First-principles data

r2SCAN+U, with HSE06's ε∞ predicts that Ti8O13 in R-3, rhombohedral has an εs of 19.8.
r2SCANh predicts that ZnTiO3 in P21/c, monoclinic has an εs of 27.4. Experiment gives ZnTiO3 (R-3) a static permittivity of 21 (ceramic, at microwave frequency).
HSE predicts that Li3Nb5O14 in R3 has an εs of 44.9.
r²SCAN gives LiHoMgWN4 in I-4 an εs of 11.1.